DFT results

- interstitial O at the metastable form of the coincidence interface of Si-terminated NiSi2(111) with N-terminated TiN(111), area per solute 0.88 nm², supercell with 7:12 surface cells, rotation angle 10.9°, in-plane strains in TiN of -2.8% and -2.8%: r2SCAN (remark: not checked against measurements; an idealized interface, with no sites tried inside the TiN; the clean interface may be only metastable; the fracture surfaces are metastable; a lower, rearranged form on a fracture surface isn't counted; the conductor would break within itself first) interstitial-solute segregation energy to the NiSi2 fracture surface from bulk NiSi2 (negative for favorable segregation) -2.89 eV